Calculated properties

| Formula | Symmetry | Theory | E_f [eV atom⁻¹] |
|---|---|---|---|
| La-Au-Zn compound LaAu2Zn3 | P6/mmm | DFT-PBEsol | -0.51 |
| SiSTe | P21/c | HSE06+D3(BJ) | -0.42 |
| La-Pd-Mg-Ga compound LaPdMgGa2 | F222 | BEEF-vdW | -0.60 |
| ZrTaNiSi3 | Amm2 | DFT-HSE06 | -0.50 |